Computed values

Hf₂Pb₂CGe₃ (Pmm2, no. 25)
functional: GGA-PBEsol
frequency of the lowest Γ-point optical mode (negative values denote imaginary frequencies): -90.65 1/cm